DFT results

- HfF$_4$($\bar{1}$11) facet, reaction Hf(OCH3)2* + 2 F* → Hf vacancy + HfF2(OCH3)2(g) at a top Hf atom (originally bonded to 6 F), 1.78 nm² cell: RPBE//r2SCAN+rVV10 (remark: not checked against measurements; a state may be metastable) E$_{des}$(etch product) 1.18 eV
- borophosphosilicate glass (Si$_{28}$B$_6$P$_4$O$_{75}$, B:P:Si = 3:2:14), reaction Si-O + HCl → Si-Cl + H-O of one molecule with one Si-O bond, at one 1.62 Å bond picked for a low transition state, with the attacked Si bonded to 4 O, and the leaving O to 2 Si at an angle of 137° to the bond: rev-vdW-DF2 on r2SCAN+rVV10 geometries (remark: not checked against measurements; the glass is a bond-switching model) initial-state energy (molecule next to the bond) referenced to the free gas and the bare glass -0.50 eV
- amorphous In-Ga oxide (In:Ga = 2:1), In atom (bonded to 6 O at 2.09 to 2.34 Å), defect-free, quenched sample 7: r2SCAN meta-GGA (remark: such values missed their lab check, which had only other elements; a learned potential made the glass) indium-115 quadrupolar coupling C_Q -200 MHz, electric-field-gradient (EFG) asymmetry η 0.58
- wurtzite AlN (P6$_3$mc), Hf incorporated on the Al sublattice next to Si incorporated on the Al sublattice ($\mathrm{Hf_{Al}}$–$\mathrm{Si_{Al}}$), in its lowest form at each charge: DD-r2SCAN (remark: not checked against measurements) trace of the relaxation volume tensor for q = +1, E$_F$ at the VBM 5.4 Å^3, charge-state +1 relaxation volume, Fermi level pinned to the conduction band edge 12.4 Å^3, biaxial strain coefficient of the formation energy ((001) plane, tensile strain positive) in charge state +1, Fermi energy at the valence-band maximum -101 meV/%, rate of change of the formation energy with uniaxial-stress tensile strain along [100], q = +1, Fermi energy at the valence band edge, lowest value over orientations -75 meV/%, max. dE_f/dε over orientations (uniaxial stress ∥ [100], tensile ε > 0, q = +1, E$_F$ = E$_{VBM}$) -11 meV/%